Computed values

compound, space group, functional, electronic density of states near the Fermi level (within about 0.4 eV) [states/eV per atom]
Zr2W3TiC6, P4mm, DFT-r2SCAN, 0.367